Simulation summary

Task: estimate the HSE06+D3(BJ)//r2SCAN+rVV10 result for a single Mg adatom on α-cristobalite SiO2(101) with 4.9 single silanols per nm² (prior to any reaction with the substrate) (remark: the same calculation in r2SCAN+rVV10 missed its lab check).
Answer: adatom adsorption energy vs. free atom, sign chosen so that positive means bound 0.31 eV

Task: estimate the PBEsol ΔSCF on r2SCAN+rVV10 geometries result for a Cl atom (bonded to Al, and to 2 Hf of the surface; Cl-Al 2.26 Å, Cl-surface Hf 2.63 to 3.06 Å) of intact adsorbed AlCl3 on clean monoclinic HfO₂(001) surface (adsorbed at an areal density of 0.95/nm²) (remark: not checked against measurements; the surface is metastable, as it has a lower form; at best metastable, as a reacted form is lower).
Answer: ΔBE(Cl 2p3/2) vs. Cl bonded to Al in AlCl₃(g) -1.93 eV